First-principles data

Compound, Symmetry, System, Functional, Remark, Result, lab value
Rb2Hg3Sn2S8 (rubidium mercury tin sulfide), P-1, -, PBEsol, -, formation energy -0.5 eV/atom, -
Ca2NbO4, I4/mmm, -, r2SCAN, -, calculated band gap 0.0 eV, -
Hf2AuAl, I4/mmm, -, HSE06, doubtful: it includes the strain energy of another functional's geometry, formation energy -0.4 eV/atom, -
PbSrHf2O6 (lead strontium hafnium oxide), P4/mmm, external pressure of 6 GPa, r2SCAN, -, volume 13 Å³/atom, -
intermetallic InMnAu2, Fm-3m, -, r²SCAN+SOC, -, net magnetic moment 1.0 μB/atom, -
MnAl (manganese aluminum), Pm-3m, (001) plane strained biaxially by +2.4%, LDA, -, volume 12 Å³/atom, -
Ta8Hg, I4/mmm, +2.4% uniaxial strain along [110], PBEsol, -, volume 18 Å³/atom, -
LiBa2CuO4, P4/mmm, on the lattice of LiSr2CuO4, MACE-MPA-0 (machine-learned potential), -, shear modulus (Hill average) 61.45 GPa; Young's modulus (Hill average) 160.2 GPa; elastic constant C11 219.0 GPa; elastic constant C12 82.71 GPa; elastic constant C13 99.78 GPa; elastic constant C33 224.0 GPa, -
intermetallic YRu3AlSn, P63/mmc, -, MACE-MPA-0 (machine-learned potential), -, formation energy -0.3 eV/atom, -
PbI2 (lead(II) iodide), -, "freestanding sheet, under an in-plane biaxial strain of -0.5%", WC, -, ionization energy 6.3 eV, -
intermetallic ZrSc2Pt3In3, Amm2, -, PET-OMAD-S (machine-learned potential), -, bulk modulus 126 GPa, -
ordered Ta0.5Nb0.5Sn2, I422, (110) plane strained biaxially by +1.5%, PBEsol, -, volume 22 Å³/atom, -
ScGa2AlN4, Pmm2, -, PET-OMat-S (machine-learned potential), -, volume 12 Å³/atom, -
SnGe3Se3Te, Amm2, (100) plane strained biaxially by -1%, r2SCAN, -, "median energy of the optical transitions 1.858 eV; energy relative to the unstrained cell 1.675 meV/atom; mean in-plane stress, positive in tension -0.970 GPa", -
ScPd6Sb (scandium palladium antimonide), P4/mmm, "ε_biax = +2.4% in the (100) plane, all other strains zero", r2SCAN, -, mean distance to the nearest neighbour 2.798 Å; shortest distance from Sb to its first shell of neighbours 2.816 Å; longest distance from Sb to its first shell of neighbours 2.904 Å, -
wurtzite zinc oxide, -, -, HSE06, -, lattice constant a 3.258 Å; lattice constant c 5.236 Å; density 5.614 g/cm³; mean distance to the nearest neighbour 1.983 Å; shortest distance from O to its first shell of neighbours 1.983 Å; longest distance from O to its first shell of neighbours 1.992 Å, "a = 3.249, c = 5.207 Å (wurtzite, 298 K, natural zincite), density 5.61 g/cm³ (theoretical density)"